formula & theory & remark & formation energy (against CH4(g) and H2(g)) [eV] \\
\hline
CH3CHCHCH2 on Ir(100) & r2SCAN+rVV10//rev-vdW-DF2 & the same calculation in rev-vdW-DF2 missed its lab check & 1.84 \\